DFT results

ZrTiH2 (Pmmm), +1% uniaxial strain along [010]
functional: r2SCAN
density of states within about 0.2 eV of the Fermi level: 0.471 states/eV per atom
mean Fermi velocity: 3.291 10⁵ m/s

AgGaSSe, nanosheet
functional: r2SCAN
density of states within about 0.2 eV of the Fermi level: 0.665 states/eV per atom

Cd2SSe (R-3m)
functional: PBE
remark: doubtful
density of states within about 0.2 eV of the Fermi level: 0.108 states/eV per atom

Ge3C (No. 115), [100] axis strained uniaxially by -1%
functional: GFN1-xTB (tight binding)
density of states within about 0.2 eV of the Fermi level: 0.067 states/eV per atom
energy relative to the unstrained cell: 0.766 meV/atom
uniaxial stress, positive in tension: -1.310 GPa

TiWSi4 (No. 38), [001] axis strained uniaxially by -1.2%
functional: PBEsol
density of states within about 0.2 eV of the Fermi level: 0.513 states/eV per atom
energy relative to the unstrained cell: 1.321 meV/atom
uniaxial stress, positive in tension: -2.796 GPa

Zr2Se3Te (No. 8)
functional: LDA
density of states within about 0.2 eV of the Fermi level: 0.150 states/eV per atom

HfZrTi2N4 (No. 47), +1.2% biaxial strain parallel to (100)
functional: PBEsol
density of states within about 0.2 eV of the Fermi level: 0.408 states/eV per atom
energy relative to the unstrained cell: 5.334 meV/atom
mean in-plane stress, positive in tension: 6.745 GPa

ZrWGe2 (P-6m2)
functional: WC
density of states within about 0.2 eV of the Fermi level: 0.919 states/eV per atom
mean Fermi velocity: 3.634 10⁵ m/s

AlGa3N2AsP (No. 8)
functional: PBEsol
density of states within about 0.2 eV of the Fermi level: 0.030 states/eV per atom

TiCo (No. 221), at 8 GPa
functional: WC
remark: doubtful
density of states within about 0.2 eV of the Fermi level: 1.135 states/eV per atom
spin polarisation near the Fermi level: 4.97 %
largest spin moment on one atom: 0.589 μB

CuH4BiO4 (No. 10)
functional: PBE+D3(BJ)
remark: doubtful
density of states within about 0.2 eV of the Fermi level: 0.133 states/eV per atom

NbTiSiGe (No. 25)
functional: PBEsol
density of states within about 0.2 eV of the Fermi level: 0.608 states/eV per atom

CrTiZrN3 (No. 44), +0.5% biaxial strain parallel to (001)
functional: PBE
density of states within about 0.2 eV of the Fermi level: 0.357 states/eV per atom
spin polarisation near the Fermi level: -18.64 %
largest spin moment on one atom: 2.135 μB
energy relative to the unstrained cell: 0.712 meV/atom
mean in-plane stress, positive in tension: 2.307 GPa

TiCu (No. 123)
functional: r2SCAN
remark: doubtful
density of states within about 0.2 eV of the Fermi level: 0.546 states/eV per atom
spin polarisation near the Fermi level: -15.64 %

FeSe (iron(II) selenide) (No. 194), [1-100] axis strained uniaxially by +0.75%
functional: PBEsol
density of states within about 0.2 eV of the Fermi level: 1.050 states/eV per atom
mean Fermi velocity: 2.713 10⁵ m/s
spin polarisation near the Fermi level: -36.76 %
largest spin moment on one atom: 1.763 μB
energy relative to the unstrained cell: 0.285 meV/atom
uniaxial stress, positive in tension: 0.788 GPa

PtNi3SiGe3 (No. 6)
functional: vdW-DF-cx
density of states within about 0.2 eV of the Fermi level: 0.332 states/eV per atom

AuCuIn (Cmcm), +2% biaxial strain in the (001) plane
functional: PBE
density of states within about 0.2 eV of the Fermi level: 0.281 states/eV per atom
energy relative to the unstrained cell: 3.741 meV/atom
mean in-plane stress, positive in tension: 1.795 GPa

Ir7GeSi (No. 156)
functional: PBE
density of states within about 0.2 eV of the Fermi level: 1.023 states/eV per atom

PtAgSn2 (P-3m1)
functional: optB86b-vdW
density of states within about 0.2 eV of the Fermi level: 0.387 states/eV per atom
mean Fermi velocity: 8.719 10⁵ m/s

C15 Laves phase BaPd2
functional: PBE+rVV10L
remark: doubtful
density of states within about 0.2 eV of the Fermi level: 0.224 states/eV per atom

Ti5C2N3 (R-3m)
functional: PBEsol
density of states within about 0.2 eV of the Fermi level: 0.285 states/eV per atom

WAsI (No. 187)
functional: PBE+D3(BJ)
density of states within about 0.2 eV of the Fermi level: 0.764 states/eV per atom

YAg3 (No. 225)
functional: PBEsol
density of states within about 0.2 eV of the Fermi level: 0.602 states/eV per atom
mean Fermi velocity: 6.098 10⁵ m/s

Ba2BiPbN6 (No. 12), in the Ba2BiPbO6 lattice
functional: r2SCAN
remark: doubtful
density of states within about 0.2 eV of the Fermi level: 1.082 states/eV per atom